Calculated properties

the reaction SiCl3N(C(CH3)(NCH(CH3)2))(CH(CH3)2)* → SiCl2N(C(CH3)(NCH(CH3)2))(CH(CH3)2)* + Cl* on Si-terminated NiSi2(111)
functional: r2SCAN+rVV10//rev-vdW-DF2
remark: not checked against measurements; a lower, chelated state may have been missed
reaction energy E<sub>rxn</sub>, non-interacting separate adsorbates: -1.28 eV

gaseous CuHCl, name: chlorohydridocopper
functional: ωB97X-D3(BJ)
Hirshfeld atomic charge of Cu: 0.60 e
Hirshfeld atomic charge of H: -0.16 e
Hirshfeld atomic charge of Cl: -0.44 e
spin population (Hirshfeld) of the copper atom: 0.83
spin population (Hirshfeld) of the hydrogen atom: 0.16
spin population (Hirshfeld) of the chlorine atom: 0.01

low quartz (silica), C incorporated on the O sublattice, charge 0, spin 1, about C1 symmetry, nucleus: C with 2 Si at 1.79 Å, part of the defect and with the most spin
functional: DD-PBE0 on HSE06 geometries
carbon-13 contact hyperfine coupling: 109 MHz
anisotropic ¹³C HFC A<sub>aniso</sub> (A∥ = A<sub>iso</sub> + 2A_aniso): -36.9 MHz
spin density integrated over the atom's Voronoi cell: 1.725 electrons

La-doped, O-deficient tetragonal Hf<sub>0.5</sub>Zr<sub>0.5</sub>O<sub>2</sub> (P42/nmc) with La on 6.25% of cation sites and compensating vacancies on 1.56% of O sites, polar-phase (001) in-plane lattice, ε<sub>∥</sub> = -3%, this phase in its lowest-energy epitaxial orientation, single quasirandom Hf<sub>15</sub>Zr<sub>15</sub>La<sub>2</sub>O<sub>63</sub> supercell
functional: HSE06 on r2SCAN+rVV10 geometries
remark: not checked against measurements; the tetragonal cell is distorted, and is tetragonal only on average
E<sub>HOMO</sub> − E<sub>HOMO</sub>(polar Pca2_1 film), anion-aligned: -0.13 eV
ΔE<sub>C</sub> relative to the polar Pca21 film (aligned at the anions): 0.25 eV

isolated Zr atom on bare Si(100) with tilted surface dimers in p(2×2) order
functional: transition-state theory on PBEsol
remark: the same calculation in r2SCAN+rVV10 missed its lab check on barriers; the prefactor is assumed, and may be tenfold off
hopping rate per path in the easiest direction at 25 °C: 2.4e-20 s⁻¹
hopping rate per path in the easiest direction at 100 °C: 9.7e-14 s⁻¹
hopping rate per path in the easiest direction at 250 °C: 3.6e-06 s⁻¹
hopping rate per path in the easiest direction at 400 °C: 0.061 s⁻¹

pair of neutral Zr and In atoms in vacuum, lowest electronic state found, head-on collision, vs. center-of-mass energy
functional: scalar-relativistic LDA
remark: not checked against measurements
minimum internuclear distance at a collision energy of 1000 eV: 0.693 angstrom
minimum internuclear distance at a collision energy of 3000 eV: 0.4899 angstrom

wz-GaN with a cation-site Sc concentration of 45.8%, zero pressure, one Ga<sub>26</sub>Sc<sub>22</sub>N<sub>48</sub> SQS
functional: r2SCAN+rVV10
remark: not checked against measurements
ε<sub>⊥</sub>(0) relative to c at fixed strain: 10.96
clamped static relative permittivity along the c axis: 14.37

Si substituting for Mo at the coincidence interface of tetragonal MoSi2(110) with Ti-terminated TiN(111), one antisite atom per 0.71 nm², matched at 4:9 surface cells, rotated by 0.1°, TiN strained by 0.9% and 0.6%
functional: RPBE
remark: the same calculation in r2SCAN missed its lab check; an idealized interface, with no sites tried inside the TiN; the conductor would break within itself first
per-antisite change in the ideal work of separation (Rice–Wang), TiN fracture surface, negative if embrittling: -0.49 eV

reaction Ru(dmbd)(CO)3* → Ru(CO)3* + dmbd* on Ru(10-11), dmbd: 2,3-dimethylbutadiene
functional: optB88-vdW//rev-vdW-DF2
remark: this method puts whole depositions too far uphill; a ligand is bound by another atom than usual
reaction energy E<sub>rxn</sub>, non-interacting separate adsorbates: -0.35 eV

(110) face of bare tungsten, ordered monolayer of the phosphonic acid C8H19O3P (R-PO(OH)2 → RPO3H* + ½ H2, R = octyl), molecular coverage 4.72 nm⁻², 1 per periodic cell
functional: BEEF-vdW on rev-vdW-DF2 geometries
remark: not checked against measurements
energy of reaction per attached molecule starting from the unfunctionalised substrate and the gas (negative if downhill): -2.76 eV
work function of the bare surface: 5.07 eV

MnP-type PdGe (space group Pnma), r2SCAN structure, axes b < a < c
functional: r2SCAN with spin–orbit coupling + Boltzmann transport with a constant relaxation time
remark: the same calculation in r2SCAN missed its lab check on Hall coefficients for a constant mean free path; a component's sign depends on the scattering that is assumed
ordinary low-field Hall coefficient R<sub>H</sub> for B ∥ a at 295 K (negative for electrons): -0.165 ×10⁻¹⁰ m³/C
weak-field ordinary Hall coefficient at 295 K with the magnetic field along the b axis: -2.64 ×10⁻¹⁰ m³/C
low-field ordinary Hall coeff. (295 K, B ∥ c, n-type negative): 0.618 ×10⁻¹⁰ m³/C
orientationally averaged weak-field ordinary Hall coefficient at 295 K: -0.729 ×10⁻¹⁰ m³/C

aluminum and tantalum co-doped tetragonal-phase HfO<sub>2</sub> (P42/nmc), at 6.25% and 6.25% of cation sites, respectively, zero pressure, one Hf<sub>28</sub>Al<sub>2</sub>Ta<sub>2</sub>O<sub>64</sub> SQS
functional: PBEsol
remark: not checked against measurements; the tetragonal cell is distorted, and is tetragonal only on average
pseudocubic short-axis length: 5.031 angstrom
intermediate-length cell edge in the pseudocubic setting: 5.073 angstrom
longest pseudocubic lattice constant: 5.217 angstrom

the gas-phase dissociation ZnCl(OH)⁻ → ZnCl + OH⁻
functional: ωB97M-V//ωB97X-D3(BJ)
remark: not checked against measurements
reaction energy for dissociation at 0 K: 3.09 eV

palladium adatom on a (11-20)-oriented, Pd-terminated surface of Fe<sub>2</sub>P-structure Pd<sub>2</sub>Si, non-reconstructed surface, lowest-γ termination
functional: r2SCAN
remark: not checked against measurements; the vibrations may not be converged with the k-points; a lower path may exist; this ideal face wouldn't be stable in equilibrium; the crystal distorts easily, so it may depend on the cell; may be far off, as the crystal is nearly unstable; an unusually small prefactor, for which the harmonic approximation is untested
jump attempt frequency across [001] in Vineyard's harmonic transition state theory: 0.041 THz

cation-deficient wurtzite Al<sub>0.75</sub>Sc<sub>0.25</sub>N with 4.17% of cation sites vacant to compensate O on 12.5% of anion sites, zero external stress, single Al<sub>34</sub>Sc<sub>12</sub>N<sub>42</sub>O<sub>6</sub> SQS cell, concerted ferroelectric switching via layered hexagonal geometry
functional: HSE06 on r2SCAN+rVV10 geometries
calculated band-gap energy (at the transition state): 3.5 eV

nickel monoaluminide (space group Pm-3m), strained along the (111) plane normal, no lateral cell relaxation
functional: RPBE
remark: past the first instability in r2SCAN
σ<sub>true</sub> (tension, ε = 15%): 22.0 GPa
σ<sub>true</sub> (tension, ε = 18%): 22.9 GPa
σ<sub>true</sub> (tension, ε = 21%): 23.3 GPa
σ<sub>true</sub> (tension, ε = 24%): 23.5 GPa
σ<sub>true</sub> (tension, ε = 27%): 23.6 GPa
σ<sub>true</sub> (tension, ε = 30%): 23.5 GPa